- Fe₂Pt₂PdNi₃ [P4mm]: rev-vdW-DF2 DOS near EF (about ±0.4 eV) 1.021 states/eV per atom, spin polarization P close to the Fermi level -57.04 %, largest local magnetic moment (spin contribution) 3.030 μ_B
- Cs₂IrFCl₅ [I4mm], neutral V_Cl (site 1 of 2), 36-atom host supercell: r2SCAN DOS near EF (about ±0.4 eV) 0.474 states/eV per atom, spin polarization P close to the Fermi level -47.56 %, net μ_spin per cell 2.999 μ_B, largest local magnetic moment (spin contribution) 0.511 μ_B